Compound & Space group & Method & Result \\
\hline
Cr$_{6}$C$_{2}$N & P-31m & DFT (r2SCAN) & average QTAIM charge of Cr 0.83 e; average QTAIM charge of C -1.63 e; average QTAIM charge of N -1.70 e \\
K$_{2}$GeTe$_{3}$O$_{12}$ & R-3m & DFT (r2SCAN) & average QTAIM charge of K 0.91 e; average QTAIM charge of Ge 2.63 e; average QTAIM charge of Te 3.51 e; average QTAIM charge of O -1.25 e \\
TlAgTe & Pnma & r2SCAN+rVV10 & average QTAIM charge of Tl 0.45 e; average QTAIM charge of Ag 0.11 e; average QTAIM charge of Te -0.55 e \\
CrV2O7 & Pa-3 & r2SCAN+U & average QTAIM charge of Cr 2.19 e; average QTAIM charge of V 2.33 e; average QTAIM charge of O -0.98 e \\
Sr$_{2}$Au$_{3}$P & Fmmm & DFT (r2SCAN) & average QTAIM charge of Sr 1.48 e; average QTAIM charge of Au -0.74 e; average QTAIM charge of P -0.74 e \\
La$_{4}$BiTe$_{3}$ & R-3m & r2SCAN+rVV10 & average QTAIM charge of La 1.51 e; average QTAIM charge of Bi -1.62 e; average QTAIM charge of Te -1.48 e \\
Ni$_{3}$IrTe$_{8}$ & C2/m & r2SCAN+rVV10 & average QTAIM charge of Ni 0.07 e; average QTAIM charge of Ir -0.42 e; average QTAIM charge of Te 0.02 e \\
Rb$_{2}$NaReO$_{4}$ & I-4 & DFT (r2SCAN) & average QTAIM charge of Rb 0.84 e; average QTAIM charge of Na 0.89 e; average QTAIM charge of Re 2.16 e; average QTAIM charge of O -1.18 e \\
TaRuZn & Cmcm & DFT (r2SCAN) & average QTAIM charge of Ta 1.29 e; average QTAIM charge of Ru -1.34 e; average QTAIM charge of Zn 0.05 e \\
Ca$_{3}$Zn$_{2}$Sn & Cmmm & DFT (r2SCAN) & average QTAIM charge of Ca 1.31 e; average QTAIM charge of Zn -1.17 e; average QTAIM charge of Sn -1.59 e \\
La$_{3}$NiCu$_{2}$ & Pnma & DFT (r2SCAN) & average QTAIM charge of La 1.10 e; average QTAIM charge of Ni -1.00 e; average QTAIM charge of Cu -1.15 e \\
C$_{4}$H$_{17}$N$_{8}$O$_{4}$PS$_{2}$ & P-1 & r2SCAN+rVV10 & average QTAIM charge of C 1.32 e; average QTAIM charge of H 0.46 e; average QTAIM charge of P 3.66 e; average QTAIM charge of O -1.47 e; average QTAIM charge of N -1.34 e; average QTAIM charge of S -0.04 e \\
Sc$_{15}$C$_{19}$ & P4/mnc & DFT (r2SCAN) & average QTAIM charge of Sc 1.73 e; average QTAIM charge of C -1.36 e \\
AuNb$_{4}$P$_{2}$S$_{20}$ & C2/c & r2SCAN+rVV10 & average QTAIM charge of Au 0.17 e; average QTAIM charge of Nb 1.78 e; average QTAIM charge of P 1.65 e; average QTAIM charge of S -0.53 e \\
KNa2Ni2O4 & P21/c & r2SCAN+U & average QTAIM charge of K 0.82 e; average QTAIM charge of Na 0.87 e; average QTAIM charge of Ni 1.07 e; average QTAIM charge of O -1.18 e \\
K$_{2}$LiGeBr$_{5}$ & Cmc2$_{1}$ & r2SCAN+rVV10 & average QTAIM charge of K 0.85 e; average QTAIM charge of Li 0.89 e; average QTAIM charge of Ge 1.01 e; average QTAIM charge of Br -0.72 e \\